Computed values

DFT-r2SCAN run on Sc4Bi3 (100) surface [I-43d, no. 220] finished: surface energy = 0.82 J/m²
DFT-r2SCAN run on Nb5N6 [P63/mcm], dilute W solute finished: heat of solution of W = 0.11 eV, heat of solution of W at saturation = 0.38 eV, change of volume by one atom of W = -1.5 Å³
DFT-HSE06 run on Ba6ScCr(BO3)6 [R-3, no. 148] finished: volume = 13.4 Å³ per atom
DFT-r2SCAN run on Na2MgSi2O6 [Fdd2, no. 43] finished: bulk modulus = 65 GPa
DFT-r2SCAN run on HfNi4Pd [F-43m] finished: bulk modulus = 209 GPa
DFT-HSE06 run on Cd2GeS4 [I-42m, no. 121] finished: magnetic moment = 0.00 μB per atom
DFT-r2SCAN run on Si2BSb [I-42d, no. 122] finished: density = 4.24 g/cm³, energy above competing phases = 143 meV/atom, cohesive energy = 4.38 eV/atom
DFT-r2SCAN run on TmNiSi2 [Cmcm], neutral Ni vacancy, Ni-rich finished: formation energy = 2.11 eV
r2SCAN+U run on Mn3SiO4F2 [Pnma, no. 62] finished: calculated least direct gap = 3.03 eV
the study of adsorption in BEEF-vdW (on RPBE's structures) run on Hf2Ti3C4 (001) surface [C2/m, no. 12] finished: spread of the adsorption energy of H over BEEF-vdW's ensemble = 0.08 eV
DFT-r2SCAN run on CaO3 [Aea2] finished: calculated band gap = 3.01 eV
DFT-r2SCAN run on Y6C2N [C2/m], face: (-1 1 2) finished: surface energy of the lowest termination of (−112) = 0.98 J/m², work function of the lowest termination of (−112) = 2.70 eV
r2SCAN+U run on BaSrNiWO6 [F-43m, no. 216] finished: bulk modulus = 150 GPa
r2SCAN+rVV10 run on NiIr3B3 [R-3] finished: magnetic moment = 0.00 μB per atom
DFT-r2SCAN run on HfZrRu2H6 [Amm2, no. 38] finished: magnetic moment = 0.00 μB per atom
the study of a defect (r2SCAN+rVV10, against HSE06's band edges, with one trapped carrier's self-interaction removed) run on As2O3 [P21, no. 4], Cl_i defect finished: defect's formation energy in mid-gap, under the growth that favours it = 1.09 eV, interstitial's formation energy in mid-gap, from its element = -0.11 eV
DFT-r2SCAN run on ZrTiN [Pmmn] finished: shear modulus = 94 GPa, Young's modulus = 236 GPa
DFT-r2SCAN run on MgInF5 [C2/c] finished: volume = 13.1 Å³ per atom
DFT-r2SCAN run on tetragonal scheelite BiVO4 finished: formation energy = -2.12 eV per atom
DFT-r2SCAN run on La3Au7Ge4 [C2/m, no. 12] finished: volume = 21.0 Å³ per atom
the study of a defect (r2SCAN, against HSE06's band edges) run on Ba2Bi2O5 [P21/c, no. 14], Zn_i defect finished: defect's formation energy in mid-gap, under the growth that favours it = 1.21 eV, interstitial's formation energy in mid-gap, from its element = 0.36 eV
DFT-r2SCAN run on beta-CoSn3 finished: volume = 21.0 Å³ per atom
DFT-r2SCAN run on Sr16InRh7Ta8O48 [I4/m], (100) surface finished: surface energy = 2.20 J/m²
DFT-r2SCAN run on Y15FeGe16O56 [Cm, no. 8] (remark: the magnetic order is undecided) finished: magnetic moment = 0.06 μB per atom